| compound | space group | method | result |
|---|---|---|---|
| hexagonal Bi2AlHf4N2 | No. 194 | r2SCAN+rVV10 | D_calc 11.80 g/cc; energy above the convex hull of competing phases 70 meV/atom; atomization energy per atom 6.03 eV atom⁻¹; total density of states (TDOS) at EF 0.29 per eV per atom |
| hexagonal Ga4Pd6La | No. 187 | r2SCAN meta-GGA | D_calc 9.56 g/cc; energy above the convex hull of competing phases -42 meV/atom; atomization energy per atom 4.42 eV atom⁻¹; total density of states (TDOS) at EF 0.45 per eV per atom |
| trigonal CuB24N24 | No. 162 | r2SCAN+D4 | D_calc 2.54 g/cc |
| Heusler Co2TiAl | Fm-3m | r2SCAN meta-GGA | D_calc 6.49 g/cc; energy above the convex hull of competing phases -81 meV/atom; atomization energy per atom 5.04 eV atom⁻¹; total density of states (TDOS) at EF 0.25 per eV per atom |